Simulation summary

Calculations on amorphous 90SiO2–10CaO (mol%) with r²SCAN+rVV10 (remark: a learned potential made the glass) yield a dens. of 2.323 g/cm3, a Young's modulus E of 67.416 GPa, an average coordination number of the cations of 4.159, a mean nearest-neighbour bond distance of 1.725 angstrom and a ΔE_form of -3.008 eV atom⁻¹.

With r²SCAN+rVV10, we obtain for a-Al0.94Zr0.06O1.27N0.173 (remark: a learned potential made the glass) a dens. of 3.332 g/cm3, a Young's modulus E of 165.089 GPa, an average coordination number of the cations of 4.580, a mean nearest-neighbour bond distance of 1.844 angstrom and a ΔE_form of -2.987 eV atom⁻¹.

With r2SCAN, we obtain for Fe55Ni22B12W11 metallic glass (remark: a learned potential made the glass) a dens. of 9.526 g/cm3, a mean coordination number of 12.295, a mean nearest-neighbour bond distance of 2.530 angstrom and a ΔE_form of 0.109 eV atom⁻¹.

With r2SCAN, we obtain for Mo40Al23Y20Zr17 metallic glass (remark: a learned potential made the glass) a mass density ρm of 6.40 g/cm3.

With r²SCAN+rVV10, we obtain for amorphous 48.1Al2O3–51.9SiO2 (mol%) (remark: a learned potential made the glass) a mass density ρm of 2.87 g/cm3.

With r²SCAN+rVV10, we obtain for amorphous Al94Si6 oxynitride with 28% N (remark: a learned potential made the glass) a dens. of 3.083 g/cm3, a Young's modulus E of 180.025 GPa, an average coordination number of the cations of 4.329, a mean nearest-neighbour bond distance of 1.826 angstrom and a ΔE_form of -2.621 eV atom⁻¹.

Calculations on a-Si0.91Mg0.09O0.244N1.111 with r²SCAN+rVV10 (remark: a learned potential made the glass) yield a mass density ρm of 2.95 g/cm3.

Calculations on a-Sb38Ge25Te37 with r²SCAN+rVV10 (remark: a learned potential made the glass) yield a mass density ρm of 5.80 g/cm3.

Calculations on amorphous Ge16Sb7S77 with a learned potential yield a dens. of 2.591 g/cm3 and an atomic density of 34.811 atoms/nm³.

With r²SCAN+rVV10, we obtain for amorphous Ta52Ti28Nb20 oxide (remark: a learned potential made the glass) a dens. of 5.951 g/cm3, a Young's modulus E of 88.584 GPa, an average coordination number of the cations of 5.546, a mean nearest-neighbour bond distance of 1.948 angstrom and a ΔE_form of -3.046 eV atom⁻¹.

Calculations on amorphous In39Sn39Ga22 oxide with r²SCAN+rVV10 (remark: a learned potential made the glass) yield a mass density ρm of 6.47 g/cm3.

With r²SCAN+rVV10, we obtain for amorphous Sn52Zn48 oxide (remark: a learned potential made the glass) a dens. of 6.190 g/cm3, a Young's modulus E of 115.657 GPa, an average coordination number of the cations of 5.164, a mean nearest-neighbour bond distance of 2.040 angstrom and a ΔE_form of -1.691 eV atom⁻¹.

Calculations on amorphous 53.8In2O3–32.3SiO2–13.8ZnO (mol%) with r²SCAN+rVV10 (remark: a learned potential made the glass) yield a mass density ρm of 5.91 g/cm3.

With r²SCAN+rVV10, we obtain for amorphous 50CaO–50SiO2 (mol%) (remark: a learned potential made the glass) a mass density ρm of 2.82 g/cm3.

Calculations on a-Si0.64Ba0.36O0.672N0.645 with r²SCAN+rVV10 (remark: a learned potential made the glass) yield a dens. of 4.037 g/cm3, a Young's modulus E of 81.976 GPa, an average coordination number of the cations of 5.262, a mean nearest-neighbour bond distance of 2.306 angstrom and a ΔE_form of -2.166 eV atom⁻¹.

Calculations on amorphous Ge16Ag13Te42Se29 with r²SCAN+rVV10 (remark: a learned potential made the glass) yield a mass density ρm of 5.68 g/cm3.

Calculations on amorphous 74.2SiO2–22.7CaO–3.1P2O5 (mol%) with r²SCAN+rVV10 (remark: a learned potential made the glass) yield a dens. of 2.507 g/cm3, a Young's modulus E of 61.077 GPa, an average coordination number of the cations of 4.389, a mean nearest-neighbour bond distance of 1.840 angstrom and a ΔE_form of -3.023 eV atom⁻¹.

With r2SCAN, we obtain for Fe70Si20P5Zr5 metallic glass (remark: a learned potential made the glass) a mass density ρm of 6.82 g/cm3.

With r²SCAN+rVV10, we obtain for a-Si0.93B0.07O0.296N1.113 (remark: a learned potential made the glass) a dens. of 2.901 g/cm3, a Young's modulus E of 211.687 GPa, an average coordination number of the cations of 3.944, a mean nearest-neighbour bond distance of 1.708 angstrom and a ΔE_form of -1.369 eV atom⁻¹.

Calculations on amorphous 57.4Nb2O5–36.1SiO2–6.6Ta2O5 (mol%) with r²SCAN+rVV10 (remark: a learned potential made the glass) yield a dens. of 4.126 g/cm3, a Young's modulus E of 73.955 GPa, an average coordination number of the cations of 5.164, a mean nearest-neighbour bond distance of 1.893 angstrom and a ΔE_form of -2.878 eV atom⁻¹.

With r²SCAN+rVV10, we obtain for amorphous Hf84Nb16 oxide (remark: a learned potential made the glass) a dens. of 8.621 g/cm3, a Young's modulus E of 144.447 GPa, an average coordination number of the cations of 6.352, a mean nearest-neighbour bond distance of 2.092 angstrom and a ΔE_form of -3.572 eV atom⁻¹.

With r²SCAN+rVV10, we obtain for a-Sb56Te28Se16 (remark: a learned potential made the glass) a dens. of 5.890 g/cm3, a Young's modulus E of 24.443 GPa, a mean coordination number of 2.760, a mean nearest-neighbour bond distance of 2.845 angstrom and a ΔE_form of -0.005 eV atom⁻¹.

Calculations on a-Ag22In7Se71 with r²SCAN+rVV10 (remark: a learned potential made the glass) yield a dens. of 5.715 g/cm3, a Young's modulus E of 26.631 GPa, a mean coordination number of 3.530, a mean nearest-neighbour bond distance of 2.619 angstrom and a ΔE_form of -0.062 eV atom⁻¹.

With r2SCAN, we obtain for a-Ta60Si40 (remark: a learned potential made the glass) a mass density ρm of 12.2 g/cm3.

Calculations on amorphous Sb34Ge32Te34 with r²SCAN+rVV10 (remark: a learned potential made the glass) yield a dens. of 5.728 g/cm3, a Young's modulus E of 31.040 GPa, a mean coordination number of 3.057, a mean nearest-neighbour bond distance of 2.738 angstrom and a ΔE_form of 0.092 eV atom⁻¹.

Calculations on amorphous 78HfO2–15.2Al2O3–6.7Y2O3 (mol%) with r²SCAN+rVV10 (remark: a learned potential made the glass) yield a dens. of 7.749 g/cm3, a Young's modulus E of 151.733 GPa, an average coordination number of the cations of 5.962, a mean nearest-neighbour bond distance of 2.073 angstrom and a ΔE_form of -3.629 eV atom⁻¹.

With r²SCAN+rVV10, we obtain for amorphous Nb64Ti36 oxide (remark: a learned potential made the glass) a dens. of 4.286 g/cm3, a Young's modulus E of 87.228 GPa, an average coordination number of the cations of 5.663, a mean nearest-neighbour bond distance of 1.959 angstrom and a ΔE_form of -2.988 eV atom⁻¹.

With r²SCAN+rVV10, we obtain for a-Si0.53Mg0.47O0.642N0.592 (remark: a learned potential made the glass) a dens. of 2.894 g/cm3, a Young's modulus E of 152.958 GPa, an average coordination number of the cations of 4.295, a mean nearest-neighbour bond distance of 1.887 angstrom and a ΔE_form of -2.061 eV atom⁻¹.

Calculations on amorphous Zr40Hf39Al21 oxynitride with 7% N with r²SCAN+rVV10 (remark: a learned potential made the glass) yield a mass density ρm of 6.83 g/cm3.

With r²SCAN+rVV10, we obtain for a-Si0.95Al0.05O1.05N0.617 (remark: a learned potential made the glass) a mass density ρm of 2.52 g/cm3.

With r²SCAN+rVV10, we obtain for a-Ge35Se36Te29 (remark: a learned potential made the glass) a dens. of 4.840 g/cm3, a Young's modulus E of 20.032 GPa, a mean coordination number of 2.710, a mean nearest-neighbour bond distance of 2.509 angstrom and a ΔE_form of -0.083 eV atom⁻¹.

With r²SCAN+rVV10, we obtain for amorphous 52.4HfO2–19Al2O3–28.6SiO2 (mol%) (remark: a learned potential made the glass) a dens. of 5.792 g/cm3, a Young's modulus E of 115.052 GPa, an average coordination number of the cations of 5.118, a mean nearest-neighbour bond distance of 1.929 angstrom and a ΔE_form of -3.345 eV atom⁻¹.